{"formula": "AgBiCa", "sg": "P6_3/mmc", "xc": "r2SCAN+rVV10", "states at Fermi level with spin-orbit coupling [per eV per atom]": 0.08}
{"formula": "HgNa2Sb2Sr", "sg": "Pmc2_1", "xc": "r2SCAN+rVV10", "energy above hull [meV/atom]": 0.0, "cohesive energy [eV/atom]": 2.47, "density [g/cm³]": 5.52, "formation energy with spin-orbit coupling [eV/atom]": -0.721}
{"formula": "Li2Mn3O8Sb", "sg": "P-1", "xc": "r2SCAN+U", "energy above hull [meV/atom]": 24, "density [g/cm³]": 4.61, "formation energy with spin-orbit coupling [eV/atom]": -2.021}
{"formula": "Rb2BaNp2O7", "sg": "I4/mmm", "xc": "r2SCAN+U", "volume [Å³/atom]": 18.1}
{"formula": "PrRu4B4", "sg": "I41/acd", "xc": "DFT (r2SCAN)", "quadrupole coupling size (B) [MHz]": 0.371, "highest NQR line (B) [MHz]": 0.201}
{"formula": "Ca3Cl8Tl2", "sg": "C2/m", "xc": "r2SCAN+rVV10 shifted to the HSE06 gap", "refractive index at 589 nm (at 7° from c)": 1.76, "refractive index at 589 nm (along b)": 1.76, "refractive index at 589 nm (nearly perpendicular to the bc plane)": 1.78}
{"formula": "GaHoNi", "sg": "Pnma", "xc": "DFT (r2SCAN)", "mean Bader basin volume (Ho) [Å³]": 16.1, "mean Bader basin volume (Ni) [Å³]": 17.8, "mean Bader basin volume (Ga) [Å³]": 18.3}
{"formula": "RbNpCl2F6", "sg": "Immm", "xc": "r2SCAN+rVV10", "other spins edge below the valence band top [eV]": 1.49, "other spins edge above the conduction band bottom [eV]": 0.59}